Simulation summary

- Si5Ge4Sn in Imm2, at 2 GPa: PBEsol atomic volume 22 Å^3/atom